Calculated properties

| Formula | Case | Functional | Remark | ¹⁷O QCC (C_Q) [MHz] |
|---|---|---|---|---|
| amorphous 1:1:4 indium-gallium-zinc oxide | O atom (bonded to 1 Ga and 2 Zn at 1.83 to 1.98 Å), defect-free, melt-quenched sample 2 | r2SCAN with semicore states | such values missed their lab check; a learned potential made the glass | -2.67 |